DFT results

[r²SCAN + T-matrix and Boltzmann transport] zinc-blende SiC, B-for-Si substitution (B_Si), N_defect = 1e20 cm^-3, charge state -1, free-carrier scattering omitted (remark: this method missed its lab check on dopants that give free carriers; the defect's scattering is probably a little low): thermal conductivity (lattice part, 200 K) = 731 W/(m K), thermal conductivity (lattice part, 400 K) = 293 W/(m K), thermal conductivity (lattice part, 600 K) = 185 W/(m K)